Simulation summary

Compound	Symmetry	System	Functional	Remark	Result	observed
ZrTa4C5	I4/mmm	-	DFT (PBEsol)	-	lowest zone-centre optic mode frequency (negative when imaginary) 99.42 1/cm	-
AgPbTeF	P4/nmm, tetragonal	-	vdW-DF-cx	-	calculated energy band gap 0.97 eV	-
Nb3SiN (110) surface	Cmcm, orthorhombic	d_slab = 12.5 Å	optB88-vdW	doubtful: it includes the strain energy of another functional's geometry	surface formation energy 2.53 J/m²	-
CuHfNS	R-3m	O substituting for S, 1 in 8	DFT (PBEsol)	-	substitutional energy -0.72 eV	-
Ca2MgCu4Si3	C222	-	DFT-LDA	-	mean density of states in a window of roughly ±0.4 eV centred on E_F 0.405 states/eV per atom	-
orthorhombic perovskite YbCrO3	-	-	TASK	4f levels left out; 4f moments left out	largest on-site spin moment 2.998 μ_B	ordered moment = 2.8 μB (orthorhombic perovskite, for Cr, neutron diffraction)
Zr3FeCu (100) surface	C2/m, monoclinic	d_slab = 15.7 Å	r2SCAN+rVV10	-	mean density of states in a window of roughly ±0.2 eV centred on E_F 0.912 states/eV per atom	-
BaIr4Ge6 (001) surface	I-42m, tetragonal	d_slab = 9.0 Å	r2SCAN+rVV10+SOC	-	vacuum work function 4.17 eV	-